SevenNet-0 (machine-learned potential) gives Ag6InSb (I4/mmm) a ΔHf of 0.03 eV/atom.

MACE-MPA-0 (machine-learned potential) gives rhombohedral Cd5Zn2Se3Te4 (R3m) a ΔHf of -0.55 eV/atom.

DFT-HSE06 gives trigonal Ti3TaIn2C2 (P3m1) a ΔHf of -0.77 eV/atom.

DFT-HSE06 gives orthorhombic NbRu4Al3 (Cmmm) a ΔHf of -0.89 eV/atom.

DFT-r2SCAN predicts that tetragonal Sr2ZrO2S2 (I4/mmm) has a ΔHf of -2.96 eV/atom.

DFT (LDA) predicts that orthorhombic Au2Pd3NiIn2 (Amm2) (remark: doubtful: it includes the strain energy of another functional's geometry) has a ΔHf of -0.28 eV/atom.

RPA@PBEsol predicts that tetragonal CoVAl (I4mm) (remark: doubtful: it includes the strain energy of another functional's geometry) has a ΔHf of -0.27 eV/atom.

DFT-HSE06 predicts that tetragonal ScIrRh2 (P4/mmm) (remark: doubtful: it includes the strain energy of another functional's geometry) has a ΔHf of -0.75 eV/atom.

DFT-HSE06 predicts that tetragonal YAuAg (I4mm) (remark: doubtful: it includes the strain energy of another functional's geometry) has a ΔHf of -0.64 eV/atom.

DFT-HSE06 gives InAl3BP5 (Cm) a ΔHf of -0.45 eV/atom.

SevenNet-l3i5 (machine-learned potential) predicts that orthorhombic lead(II) zirconate (PbZrO3) (Amm2) has a ΔHf of -2.43 eV/atom.

DFT-HSE06 gives cubic ordered CsTa0.75Nb0.25O3 (Im-3m) a ΔHf of -2.42 eV/atom.

DFT-PBEsol predicts that hexagonal Sc6CuTeSe (P-62c) has a ΔHf of -0.72 eV/atom.

DFT-PBEsol predicts that monoclinic Hf10PdPt (C2/m) has a ΔHf of -0.24 eV/atom.

DFT-r2SCAN predicts that orthorhombic HfPSe (Immm) (remark: doubtful: it includes the strain energy of another functional's geometry) has a ΔHf of -1.24 eV/atom.

PET-OMat-S (machine-learned potential) predicts that Ti2CoZn (P4/mmm) has a ΔHf of -0.28 eV/atom.